Computed values

crystal; symmetry; system; lab value; theory; remark; result
AlGa2BAs4; P3m1; uniaxial [1-100] strain of -4.5%; -; GFN1-xTB (tight binding); -; lowest zone-centre optic mode frequency (negative when imaginary) 27.96 cm⁻¹
Cd3Ca2Si; R-3m; -; -; PET-OMAD-S (machine-learned potential); -; lowest zone-centre optic mode frequency (negative when imaginary) 64.79 cm⁻¹
Janus SnSSe; P3m1; +2.4% biaxial strain in the (0001) plane; -; PBE+D3(BJ); -; lowest zone-centre optic mode frequency (negative when imaginary) 141.2 cm⁻¹
AlBN2; P3m1; +2.25% shear strain between [1-100] and [11-20]; -; RPBE; -; lowest zone-centre optic mode frequency (negative when imaginary) 305.5 cm⁻¹
GaIn5As6; P-4m2; -; -; MACE-MPA-0 (machine-learned potential); -; lowest zone-centre optic mode frequency (negative when imaginary) 39.32 cm⁻¹
rock-salt PbS; -; -1.5% isotropic strain within the (001) plane; -; PBE; doubtful; lowest zone-centre optic mode frequency (negative when imaginary) 39.49 cm⁻¹
AlGaCo2; P4/mmm; (100) biaxial strain, ε∥ = +1.6%, ε⊥ = 0; -; PET-MAD-S 1.6 (machine-learned potential); -; lowest zone-centre optic mode frequency (negative when imaginary) 183.8 cm⁻¹
WC-type MoC; -; uniaxial [0001] strain of -1%; -; MACE-MPA-0 (machine-learned potential); -; lowest zone-centre optic mode frequency (negative when imaginary) 443.6 cm⁻¹
luzonite-type InGa3P4; P-43m; -; -; PBEsol; -; "lowest zone-centre optic mode frequency (negative when imaginary) 78.63 cm⁻¹; extraordinary minus ordinary refractive index 0.000"
Hg5Se2Te3; R3m; -; -; Stillinger-Weber (force field); -; lowest zone-centre optic mode frequency (negative when imaginary) 22.61 cm⁻¹
LiCl; P63mc; -; "LiCl (NaCl type, Fm-3m): refractive index = 1.662 (at 589 nm, 291 K); LiCl (rocksalt, Fm-3m): electronic permittivity = 2.7 (long-wavelength electronic)"; PBE+D3; -; "lowest zone-centre optic mode frequency (negative when imaginary) 72.56 cm⁻¹; mean electronic dielectric constant ε∞ 2.498; static refractive index n(0) averaged over directions 1.581; extraordinary minus ordinary refractive index 0.009"
La2Si2O7; Fd-3m; -0.8% uniaxial strain along [001]; -; r²SCAN+rVV10; -; lowest zone-centre optic mode frequency (negative when imaginary) 42.73 cm⁻¹